Computed values

Q: What does DFT-r2SCAN give for an O atom (bonded to 1 In, 1 Ga and 1 Zn; 3.51 Å from the defect) at interstitial H (charge +1; as a hydroxyl; nearest metals Zn at 2.4 Å, In at 2.6 Å, In at 2.9 Å, In at 3.1 Å and Ga at 3.2 Å) in amorphous InGaZnO4 of low density (5.24 g/cm³) (remark: not checked against measurements; a learned potential made the glass; without the cell's charged background, about 0.2 eV higher per unit of positive charge; with the core hole its sign may differ)?
A: The initial-state contribution to the O 1s binding energy shift from the average over O atoms in the defect-free film is 0.12 eV and the initial-state oxygen 1s core-electron binding energy minus that of the same atom without the defect is 0.06 eV.